Compound	Symmetry	Functional	Remark	Maximum zone-center phonon frequency (no LO-TO splitting) [cm^-1]
SrCa<sub>5</sub>O<sub>6</sub>	C2/m, no. 12	r2SCAN	without LO-TO splitting	479
CaYCuSe2S	Cmcm	r2SCAN	without LO-TO splitting	273
Na<sub>3</sub>VOS<sub>3</sub>	Cmc2<sub>1</sub>, no. 36	r2SCAN	without LO-TO splitting	894
BaAu<sub>2</sub>SnSe<sub>4</sub>	I222, no. 23	r2SCAN+rVV10	without LO-TO splitting	233
Mg<sub>2</sub>CdZn<sub>2</sub>Te<sub>5</sub>	I-4m2, no. 119	r2SCAN+rVV10	without LO-TO splitting	300
NaDyNiWO<sub>6</sub>	P2<sub>1</sub>, no. 4	r2SCAN+U	without LO-TO splitting	860
NaTbSe2	R-3m	r2SCAN+rVV10	without LO-TO splitting	192
ZnInGeAs3	Cm	r2SCAN+rVV10	without LO-TO splitting	276